Calculations on Ga2PtRh2 (space group P-3m1) with r2SCAN yield an ε_2^inter(0.5 eV) of 37, an ε_2^inter(0.75 eV) of 26, an ε_2^inter(1 eV) of 18, an ε_2^inter(1.25 eV) of 16, an ε_2^inter(1.5 eV) of 17 and an ε_2^inter(2 eV) of 17.